First-principles data

At the r2SCAN level, Al on Si's site in alpha-quartz SiO2 in P3221 (net spin 1 μB at charge 0 and 0 μB at charge -1) shows a mass-weighted atomic displacement between the relaxed 0 and -1 charge states of 1.08 amu^½ Å and a maximum atomic displacement between charge states 0 and -1 of 0.06 Å. At the HISS level, a nitrogen dopant on an oxygen site in monoclinic HfO2 in P2_1/c (on the O site with 3 Hf neighbours at a mean 2.08 Å, net spin 1 μB at charge +4 and 0 μB at charge +3, in a metastable form at charge +4) (remark: it has rearranged away from the named sites; one charge is never the lowest (negative U)) shows a mass-weighted atomic displacement between the relaxed +4 and +3 charge states of 2.85 amu^½ Å and a maximum atomic displacement between charge states +4 and +3 of 0.16 Å. At the HISS level, Cr on Ga's site in wurtzite GaN in P63mc (net spin 2 μB at charge +1 and 3 μB at charge 0) shows a mass-weighted atomic displacement between the relaxed +1 and 0 charge states of 1.33 amu^½ Å and a maximum atomic displacement between charge states +1 and 0 of 0.15 Å. At the HISS level, substitutional magnesium in Si (net spin 3 μB at charge +1 and 2 μB at charge 0) (remark: the spin is unsure) shows a mass-weighted atomic displacement between the relaxed +1 and 0 charge states of 1.35 amu^½ Å and a maximum atomic displacement between charge states +1 and 0 of 0.13 Å.